First-principles data

PtIrTiMg (space group I4̄m2)
functional: r²SCAN
orbital-resolved DOS at EF for Ti 3d (eV⁻¹ per Ti atom): 0.49
orbital-resolved DOS at EF for Ir 5d (eV⁻¹ per Ir atom): 0.17
orbital-resolved DOS at EF for Pt 5d (eV⁻¹ per Pt atom): 0.12

ZnPdRhZr (space group I4̄m2)
functional: r²SCAN
orbital-resolved DOS at EF for Zr 4d (eV⁻¹ per Zr atom): 0.58
orbital-resolved DOS at EF for Rh 4d (eV⁻¹ per Rh atom): 0.20
orbital-resolved DOS at EF for Pd 4d (eV⁻¹ per Pd atom): 0.10
orbital-resolved DOS at EF for Zn 3d (eV⁻¹ per Zn atom): 0.008

Al₃GaCu₄Y₂ (space group P4̄m2)
functional: r²SCAN
orbital-resolved DOS at EF for Y 4d (eV⁻¹ per Y atom): 0.91
orbital-resolved DOS at EF for Cu 3d (eV⁻¹ per Cu atom): 0.11
orbital-resolved DOS at EF for Ga 4s (eV⁻¹ per Ga atom): 0.023
orbital-resolved DOS at EF for Ga 4p (eV⁻¹ per Ga atom): 0.30
orbital-resolved DOS at EF for Al 3p (eV⁻¹ per Al atom): 0.48

Ru₅CrNb₆ (space group Cmmm)
functional: r²SCAN
orbital-resolved DOS at EF for Nb 4d (eV⁻¹ per Nb atom): 1.14
orbital-resolved DOS at EF for Cr 3d (eV⁻¹ per Cr atom): 0.37
orbital-resolved DOS at EF for Ru 4d (eV⁻¹ per Ru atom): 0.88

Ta4Nb3Co6 (space group R-3m)
functional: r²SCAN
orbital-resolved DOS at EF for Ta 5d (eV⁻¹ per Ta atom): 0.94
orbital-resolved DOS at EF for Nb 4d (eV⁻¹ per Nb atom): 0.63
orbital-resolved DOS at EF for Co 3d (eV⁻¹ per Co atom): 0.80

SnAu₁₄Cr (space group Amm2)
functional: r²SCAN
orbital-resolved DOS at EF for Cr 3d (eV⁻¹ per Cr atom): 0.52
orbital-resolved DOS at EF for Au 5d (eV⁻¹ per Au atom): 0.094
orbital-resolved DOS at EF for Sn 5s (eV⁻¹ per Sn atom): 0.093
orbital-resolved DOS at EF for Sn 5p (eV⁻¹ per Sn atom): 0.53

Sc2RhZn (space group Pmma)
functional: r²SCAN
orbital-resolved DOS at EF for Sc 3d (eV⁻¹ per Sc atom): 0.63
orbital-resolved DOS at EF for Rh 4d (eV⁻¹ per Rh atom): 0.29
orbital-resolved DOS at EF for Zn 3d (eV⁻¹ per Zn atom): 0.016

Ru₂UGd (space group P4/mmm)
functional: r²SCAN
orbital-resolved DOS at EF for Gd 5d (eV⁻¹ per Gd atom): 0.40
orbital-resolved DOS at EF for Gd 4f (eV⁻¹ per Gd atom): 0.027
orbital-resolved DOS at EF for U 6d (eV⁻¹ per U atom): 0.18
orbital-resolved DOS at EF for U 5f (eV⁻¹ per U atom): 0.95
orbital-resolved DOS at EF for Ru 4d (eV⁻¹ per Ru atom): 0.34

Ba2Au3Ga4Sb (space group P-4m2)
functional: r²SCAN
orbital-resolved DOS at EF for Ba 5d (eV⁻¹ per Ba atom): 0.42
orbital-resolved DOS at EF for Au 5d (eV⁻¹ per Au atom): 0.076
orbital-resolved DOS at EF for Ga 4s (eV⁻¹ per Ga atom): 0.037
orbital-resolved DOS at EF for Ga 4p (eV⁻¹ per Ga atom): 0.39
orbital-resolved DOS at EF for Sb 5s (eV⁻¹ per Sb atom): 0.023
orbital-resolved DOS at EF for Sb 5p (eV⁻¹ per Sb atom): 0.23

Mo₂SbS₂ (space group P2₁/m)
functional: r²SCAN
orbital-resolved DOS at EF for Mo 4d (eV⁻¹ per Mo atom): 0.71
orbital-resolved DOS at EF for Sb 5s (eV⁻¹ per Sb atom): 0.011
orbital-resolved DOS at EF for Sb 5p (eV⁻¹ per Sb atom): 0.12
orbital-resolved DOS at EF for S 3p (eV⁻¹ per S atom): 0.080

Ir₂DyB₂ (space group Fddd)
functional: r²SCAN
orbital-resolved DOS at EF for Dy 5d (eV⁻¹ per Dy atom): 0.82
orbital-resolved DOS at EF for Ir 5d (eV⁻¹ per Ir atom): 0.28
orbital-resolved DOS at EF for B 2p (eV⁻¹ per B atom): 0.20

tetragonal tungsten bronze Nb₅Ba₃O₁₅
functional: r²SCAN
orbital-resolved DOS at EF for Ba 5d (eV⁻¹ per Ba atom): 0.010
orbital-resolved DOS at EF for Nb 4d (eV⁻¹ per Nb atom): 0.45
orbital-resolved DOS at EF for O 2p (eV⁻¹ per O atom): 0.015

InPdBa (space group P2₁3)
functional: r²SCAN
orbital-resolved DOS at EF for Ba 5d (eV⁻¹ per Ba atom): 0.53
orbital-resolved DOS at EF for Pd 4d (eV⁻¹ per Pd atom): 0.17
orbital-resolved DOS at EF for In 5s (eV⁻¹ per In atom): 0.059
orbital-resolved DOS at EF for In 5p (eV⁻¹ per In atom): 0.77

AlYbCsSe₃ (space group Cmcm)
functional: r²SCAN+rVV10
orbital-resolved DOS at EF for Yb 5d (eV⁻¹ per Yb atom): 0.007
orbital-resolved DOS at EF for Yb 4f (eV⁻¹ per Yb atom): 1.54
orbital-resolved DOS at EF for Al 3p (eV⁻¹ per Al atom): 0.004
orbital-resolved DOS at EF for Se 4p (eV⁻¹ per Se atom): 0.007

MnNiTe₆ (space group R3̄)
functional: r²SCAN
orbital-resolved DOS at EF for Ni 3d (eV⁻¹ per Ni atom): 0.51
orbital-resolved DOS at EF for Mn 3d (eV⁻¹ per Mn atom): 0.49
orbital-resolved DOS at EF for Te 5s (eV⁻¹ per Te atom): 0.019
orbital-resolved DOS at EF for Te 5p (eV⁻¹ per Te atom): 0.54

Al₈Co₂Yb (space group Pbam)
functional: r²SCAN
orbital-resolved DOS at EF for Yb 5d (eV⁻¹ per Yb atom): 0.20
orbital-resolved DOS at EF for Yb 4f (eV⁻¹ per Yb atom): 0.59
orbital-resolved DOS at EF for Co 3d (eV⁻¹ per Co atom): 0.34
orbital-resolved DOS at EF for Al 3p (eV⁻¹ per Al atom): 0.13

Pt2RhSn (space group P4/mmm)
functional: r²SCAN
orbital-resolved DOS at EF for Pt 5d (eV⁻¹ per Pt atom): 0.69
orbital-resolved DOS at EF for Rh 4d (eV⁻¹ per Rh atom): 1.16
orbital-resolved DOS at EF for Sn 5s (eV⁻¹ per Sn atom): 0.008
orbital-resolved DOS at EF for Sn 5p (eV⁻¹ per Sn atom): 0.014

InNi₂La₅ (space group I4/mcm)
functional: r²SCAN
orbital-resolved DOS at EF for La 5d (eV⁻¹ per La atom): 0.87
orbital-resolved DOS at EF for La 4f (eV⁻¹ per La atom): 0.092
orbital-resolved DOS at EF for Ni 3d (eV⁻¹ per Ni atom): 0.29
orbital-resolved DOS at EF for In 5s (eV⁻¹ per In atom): 0.030
orbital-resolved DOS at EF for In 5p (eV⁻¹ per In atom): 0.60

In2BiTe (space group Cmcm)
functional: r²SCAN+rVV10
orbital-resolved DOS at EF for In 5s (eV⁻¹ per In atom): 0.15
orbital-resolved DOS at EF for In 5p (eV⁻¹ per In atom): 0.14
orbital-resolved DOS at EF for Bi 6s (eV⁻¹ per Bi atom): 0.022
orbital-resolved DOS at EF for Bi 6p (eV⁻¹ per Bi atom): 0.28
orbital-resolved DOS at EF for Te 5s (eV⁻¹ per Te atom): 0.014
orbital-resolved DOS at EF for Te 5p (eV⁻¹ per Te atom): 0.19

YCa₄Se₅ (space group I4/mmm)
functional: r²SCAN+rVV10
orbital-resolved DOS at EF for Ca 3d (eV⁻¹ per Ca atom): 0.13
orbital-resolved DOS at EF for Y 4d (eV⁻¹ per Y atom): 0.89
orbital-resolved DOS at EF for Se 4p (eV⁻¹ per Se atom): 0.026

TiHf₂ScN₄ (space group P2/m)
functional: r²SCAN
orbital-resolved DOS at EF for Sc 3d (eV⁻¹ per Sc atom): 0.29
orbital-resolved DOS at EF for Hf 5d (eV⁻¹ per Hf atom): 0.30
orbital-resolved DOS at EF for Ti 3d (eV⁻¹ per Ti atom): 1.13
orbital-resolved DOS at EF for N 2p (eV⁻¹ per N atom): 0.082

YAg8Al4 (space group I4/mmm)
functional: r²SCAN
orbital-resolved DOS at EF for Y 4d (eV⁻¹ per Y atom): 1.00
orbital-resolved DOS at EF for Ag 4d (eV⁻¹ per Ag atom): 0.050
orbital-resolved DOS at EF for Al 3p (eV⁻¹ per Al atom): 0.33

Ni₂ZrSc (space group Amm2)
functional: r²SCAN
orbital-resolved DOS at EF for Sc 3d (eV⁻¹ per Sc atom): 0.63
orbital-resolved DOS at EF for Zr 4d (eV⁻¹ per Zr atom): 0.80
orbital-resolved DOS at EF for Ni 3d (eV⁻¹ per Ni atom): 0.25

Au₁₀Pt₂Sr (space group Fmmm)
functional: r²SCAN
orbital-resolved DOS at EF for Sr 4d (eV⁻¹ per Sr atom): 0.16
orbital-resolved DOS at EF for Pt 5d (eV⁻¹ per Pt atom): 0.38
orbital-resolved DOS at EF for Au 5d (eV⁻¹ per Au atom): 0.080